Calculated properties

O(2×2)/Ru(0001) surface with hcp-site O at 1/4 ML coverage, surface Ru atom (bonded to 9 Ru, and to N of the adsorbate; 1.2 Å below the adsorbate-free surface's top heavy atom) beside the adsorbed product of the step NH3 → NH2* + H* (NH3 dissociates at a bond to H), 0.99 nm⁻² coverage; RPBE ΔSCF on r²SCAN+rVV10 geometries (remark: the product may have lower forms); BE(Ru 3d5/2) relative to the Fermi edge with single-line experimental calibration: 279.80 eV; Ru 3d5/2 core-level shift with respect to the substrate line: -0.19 eV
bare RuAl(110) surface, surface Ru atom (bonded to 6 Al and 4 Ru, and to Cl of the adsorbate; 0.1 Å above the adsorbate-free surface's top heavy atom; one of 3 alike) beside reacted GeCl4 (split into ClGe (on Ru) and 3 × Cl (on Al and Ru)), 1.00 nm⁻² coverage; r²SCAN ΔSCF on r²SCAN+rVV10 geometries (remark: its lab check passed, but had no case like this; its calibration, in a metal, may not carry over; other products may be lower); BE(Ru 3d5/2) relative to the Fermi edge with single-line experimental calibration: 278.69 eV